Computed values

r²SCAN run on F6 Na2 Sn1 (P42/mnm) finished: mean energy of the longitudinal polar phonons = 44 meV